Simulation summary

At the r²SCAN + SOC level, PbSn3Te4 (Pm-3m) (remark: The undoped crystal's own electrons and holes change the coefficient by 10 μV/K or more up to 10¹⁹ per cm³ at 300 K, up to 10¹⁹ at 600 K and up to 10²⁰ at 900 K, and the second set's often at heavier doping and lower temperature too. Those values hang on the overlap, and on giving electrons and holes the same relaxation time. r2SCAN can close a real gap. HSE06 gives these bands no gap) shows a undoped conductivity over relaxation time (300 K) of 3.5 ×10¹⁸ per Ω m s, a undoped conductivity over relaxation time (600 K) of 5.4 ×10¹⁸ per Ω m s and a undoped conductivity over relaxation time (900 K) of 9.2 ×10¹⁸ per Ω m s.

At the r²SCAN + SOC level, PtGeSe (Pca2_1) (remark: The undoped crystal's own electrons and holes change the coefficient by 10 μV/K or more up to 10¹⁸ per cm³ at 600 K and up to 10¹⁹ at 900 K, and the second set's often at heavier doping and lower temperature too. Those values, of which some even have their sign reversed, hang on the gap, and on giving electrons and holes the same relaxation time. r2SCAN usually makes a gap too narrow. HSE06 gives these bands a gap of 0.86 eV) shows a undoped conductivity over relaxation time (c, 300 K) of 1.6e-05 ×10¹⁸ per Ω m s, a undoped conductivity over relaxation time (c, 600 K) of 0.023 ×10¹⁸ per Ω m s and a undoped conductivity over relaxation time (c, 900 K) of 0.35 ×10¹⁸ per Ω m s.